DFT results

Task: estimate the DFT-LDA result for polar orthorhombic (Pca21) HfO2 with In on 6.25% of the cation sites and Nb on 6.25% of the cation sites (stress-free, one quasi-random Hf28In2Nb2O64 cell, lowest unconstrained path found for polarization reversal in 32 formula units) (remark: not checked against measurements).
Answer: ferroelectric switching barrier 49.5 meV per formula unit

Q: What does HSE06 on r²SCAN+rVV10 geometries give for polar orthorhombic (Pca21) Hf0.5Zr0.5O2 with Ca on 3.12% of the cation sites and compensating vacancies on 1.56% of the O sites ((001) film at 0% biaxial strain, one quasi-random Zr16Hf15CaO63 cell, uniform polarization reversal through the tetragonal structure) (remark: not checked against measurements)?
A: The ferroelectric switching barrier is 47.5 meV per formula unit.

Q: What does r²SCAN+rVV10 give for wurtzite Al₀.₆₇Sc₀.₃₃N doped with 2.08% La on the cation sites (unstressed, one Al₃₁Sc₁₆LaN₄₈ SQS, uniform polarity inversion across the flat-layer hexagonal state) (remark: not checked against measurements)?
A: The ferroelectric switching barrier is 107.5 meV per formula unit, the energy of the polarization-reversed state with respect to the starting state, for a fixed dopant arrangement is 12.0 meV per formula unit and the ½ΔP on switching, c-axis component is 109.4 μC cm⁻².

Q: What does r²SCAN+rVV10 give for Hf₀.₅Zr₀.₅O₂:Ge (Pca2₁, Ge on 6.25% of cation sites) ((001) epitaxial film, biaxial strain of -3%, alloy modelled by one Hf₁₅Zr₁₅Ge₂O₆₄ SQS, spatially uniform switching by oxygen transit through the metal planes, via Pbcm) (remark: not checked against measurements)?
A: The ferroelectric switching barrier is 116.0 meV per formula unit, the energy of the polarization-reversed state with respect to the starting state, for a fixed dopant arrangement is 4.5 meV per formula unit and the ½ΔP on switching, c-axis component is 72.3 μC cm⁻².

Task: estimate the r2SCAN meta-GGA result for scandium-doped HfO₂ in the polar Pca2_1 phase, Sc on 6.25% of cation sites with compensating V_O on 1.56% of O sites ((001) epitaxial film, biaxial strain of -3%, alloy modelled by one Hf₃₀Sc₂O₆₃ SQS, spatially uniform switching by oxygen transit through the metal planes, via Pbcm) (remark: not checked against measurements).
Answer: ferroelectric switching barrier 132.8 meV per formula unit, energy of the polarization-reversed state with respect to the starting state, for a fixed dopant arrangement 1.6 meV per formula unit and ½ΔP on switching, c-axis component 66.9 μC cm⁻²

Task: estimate the DFT-LDA result for yttrium-doped ZrO₂ in the polar Pca2_1 phase, Y on 6.25% of cation sites with compensating V_O on 1.56% of O sites (biaxially strained (-2%) (111) film, single Zr₃₀Y₂O₆₃ SQS, coherent polarization reversal by exchange of the polar and nonpolar spacer layers) (remark: not checked against measurements).
Answer: ferroelectric switching barrier 28.2 meV per formula unit, energy of the polarization-reversed state with respect to the starting state, for a fixed dopant arrangement 21.0 meV per formula unit and ½ΔP on switching, c-axis component 53.0 μC cm⁻²

Q: What does GGA-PBEsol give for wurtzite GaN doped with 16.7% Lu on the cation sites ((0001) film, 0% biaxial strain, one Ga₄₀Lu₈N₄₈ SQS, lowest-barrier unconstrained switching path found, 48 f.u.) (remark: not checked against measurements)?
A: The ferroelectric switching barrier is 95.2 meV per formula unit.

Q: What does DFT-LDA give for wz-ZnO:Na,Sc with 4.17% Na and 4.17% Sc as percentages of all cation sites (unstressed, one Zn₄₄Na₂Sc₂O₄₈ SQS, uniform polarity inversion across the flat-layer hexagonal state) (remark: not checked against measurements)?
A: The ferroelectric switching barrier is 92.7 meV per formula unit, the energy of the polarization-reversed state with respect to the starting state, for a fixed dopant arrangement is 3.2 meV per formula unit and the ½ΔP on switching, c-axis component is 85.8 μC cm⁻².

Q: What does DFT-LDA give for O-deficient orthorhombic Pca2_1 HfO₂ with uncompensated vacancies on 3.12% of the O sites (mechanically free Hf₃₂O₆₂ cell, single-domain switching by way of Pbcm, oxygen traversing the cation layers) (remark: not checked against measurements)?
A: The ferroelectric switching barrier is 137.1 meV per formula unit, the energy of the polarization-reversed state with respect to the starting state, for a fixed dopant arrangement is 0.0 meV per formula unit and the ½ΔP on switching, c-axis component is 66.0 μC cm⁻².

Q: What does HSE06 on r²SCAN+rVV10 geometries give for polar orthorhombic (Pca21) ZrO2 with Si on 6.25% of the cation sites ((001) film at -2% biaxial strain, one quasi-random Zr30Si2O64 cell, uniform polarization reversal through the tetragonal structure) (remark: not checked against measurements; the path passes a structure below both polar states)?
A: The ferroelectric switching barrier is 28.3 meV per formula unit.

Q: What does GGA-PBEsol give for wz-AlN:Ca,Si with 8.33% Ca and 8.33% Si as percentages of all cation sites ((0001) film, -2% biaxial strain, one Al₄₀Ca₄Si₄N₄₈ SQS, lowest-barrier unconstrained switching path found, 48 f.u.) (remark: not checked against measurements)?
A: The ferroelectric switching barrier is 84.0 meV per formula unit.

Task: estimate the DFT-LDA result for Pca21-phase HfO₂ with scandium on 6.25% of its cation sites, 1.56% of its O sites vacant to compensate and a further 3.12% vacant without compensation (no applied stress, one quasirandom Hf₃₀Sc₂O₆₁ supercell, single-domain homogeneous reversal, Pbcm-mediated, O crossing from one side of the cation planes to the other) (remark: not checked against measurements).
Answer: ferroelectric switching barrier 154.0 meV per formula unit, energy of the polarization-reversed state with respect to the starting state, for a fixed dopant arrangement 15.9 meV per formula unit and ½ΔP on switching, c-axis component 66.5 μC cm⁻²

Q: What does HSE06 on r²SCAN+rVV10 geometries give for wurtzite GaN with B on 16.7% of the cation sites (stress-free, one quasi-random Ga40B8N48 cell, lowest unconstrained path found for polarization reversal in 48 formula units) (remark: not checked against measurements)?
A: The ferroelectric switching barrier is 102.8 meV per formula unit.

Task: estimate the HSE06 on r²SCAN+rVV10 geometries result for Hf₀.₅Zr₀.₅O₂:Ti (Pca2₁, Ti on 6.25% of cation sites) ((111) film, -3% biaxial strain, one Hf₁₅Zr₁₅Ti₂O₆₄ SQS, lowest-barrier unconstrained switching path found, 32 f.u.) (remark: not checked against measurements; the path passes a structure below both polar states).
Answer: ferroelectric switching barrier 19.5 meV per formula unit

Task: estimate the r2SCAN meta-GGA result for barium-doped ZrO₂ in the polar Pca2_1 phase, Ba on 3.12% of cation sites with compensating V_O on 1.56% of O sites ((111) epitaxial film, biaxial strain of -1%, alloy modelled by one Zr₃₁BaO₆₃ SQS, spatially uniform switching by oxygen transit through the metal planes, via Pbcm) (remark: not checked against measurements).
Answer: ferroelectric switching barrier 130.1 meV per formula unit, energy of the polarization-reversed state with respect to the starting state, for a fixed dopant arrangement -2.2 meV per formula unit and ½ΔP on switching, c-axis component 63.4 μC cm⁻²

Task: estimate the r2SCAN meta-GGA result for HfO₂ (polar orthorhombic, Pca2_1) co-doped with La on 6.25% and Gd on 6.25% of cation sites, with charge-compensating vacancies on 3.12% of the O sublattice (no applied stress, one quasirandom Hf₂₈La₂Gd₂O₆₂ supercell, single-domain homogeneous reversal, Pbcm-mediated, O crossing from one side of the cation planes to the other) (remark: not checked against measurements).
Answer: ferroelectric switching barrier 171.3 meV per formula unit, energy of the polarization-reversed state with respect to the starting state, for a fixed dopant arrangement -2.3 meV per formula unit and ½ΔP on switching, c-axis component 71.6 μC cm⁻²

Q: What does GGA-PBEsol give for ZrO₂:Ce (Pca2₁, Ce on 6.25% of cation sites) (biaxially strained (+1%) (001) film, single Zr₃₀Ce₂O₆₄ SQS, coherent polarization reversal by exchange of the polar and nonpolar spacer layers) (remark: not checked against measurements)?
A: The ferroelectric switching barrier is 33.4 meV per formula unit, the energy of the polarization-reversed state with respect to the starting state, for a fixed dopant arrangement is 0.0 meV per formula unit and the ½ΔP on switching, c-axis component is 47.9 μC cm⁻².

Task: estimate the HSE06 on r²SCAN+rVV10 geometries result for Al₀.₇₅Sc₀.₂₅N (wurtzite), Si content 6.25% of cation sites, compensating cation vacancies 2.08% of cation sites (unstressed, one Al₃₂Sc₁₂Si₃N₄₈ SQS, uniform polarity inversion across the flat-layer hexagonal state) (remark: not checked against measurements).
Answer: ferroelectric switching barrier 136.4 meV per formula unit

Task: estimate the GGA-PBEsol result for the polar Pca2₁ phase of HfO₂ with 3.12 cat.% In and 3.12 cat.% Ta (stress-free, single Hf₃₀InTaO₆₄ special quasirandom structure, lowest-barrier path found without constraints for polarization reversal in 32 formula units) (remark: not checked against measurements).
Answer: ferroelectric switching barrier 58.4 meV per formula unit

Q: What does HSE06 on r²SCAN+rVV10 geometries give for Pca21-phase HfO₂ with silicon on 3.12% of its cation sites and charge-uncompensated vacancies on 3.12% of its O sites (stress-free, single Hf₃₁SiO₆₂ special quasirandom structure, lowest-barrier path found without constraints for polarization reversal in 32 formula units) (remark: not checked against measurements; the saddle is unconfirmed; a path that begins at a vacancy wasn't tried)?
A: The ferroelectric switching barrier is 39.1 meV per formula unit.

Task: estimate the GGA-PBEsol result for polar orthorhombic (Pca21) Hf0.5Zr0.5O2 with Al on 6.25% of the cation sites, Si on 3.12% of the cation sites and compensating vacancies on 1.56% of the O sites (stress-free, one quasi-random Zr15Hf14Al2SiO63 cell, uniform polarization reversal with the polar and spacer layers swapping roles) (remark: not checked against measurements; the polar phase is strongly distorted).
Answer: ferroelectric switching barrier 29.2 meV per formula unit, energy of the polarization-reversed state with respect to the starting state, for a fixed dopant arrangement 19.4 meV per formula unit and ½ΔP on switching, c-axis component 35.3 μC cm⁻²

Task: estimate the DFT-LDA result for wurtzite AlN with Y on 4.17% of the cation sites (stress-free, one quasi-random Al46Y2N48 cell, lowest unconstrained path found for polarization reversal in 48 formula units) (remark: not checked against measurements).
Answer: ferroelectric switching barrier 85.2 meV per formula unit

Q: What does HSE06 on r²SCAN+rVV10 geometries give for wurtzite Al₀.₆₇Sc₀.₃₃N doped with 33.3% Ga on the cation sites (unstressed, one Sc₁₆Al₁₆Ga₁₆N₄₈ SQS, uniform polarity inversion across the flat-layer hexagonal state) (remark: not checked against measurements)?
A: The ferroelectric switching barrier is 153.6 meV per formula unit.

Task: estimate the r²SCAN+rVV10 result for polar orthorhombic (Pca21) ZrO2 with Gd on 3.12% of the cation sites, Ga on 3.12% of the cation sites and compensating vacancies on 1.56% of the O sites (stress-free, one quasi-random Zr30GdGaO63 cell, uniform polarization reversal through the tetragonal structure) (remark: not checked against measurements).
Answer: ferroelectric switching barrier 21.7 meV per formula unit, energy of the polarization-reversed state with respect to the starting state, for a fixed dopant arrangement 18.4 meV per formula unit and ½ΔP on switching, c-axis component 41.8 μC cm⁻²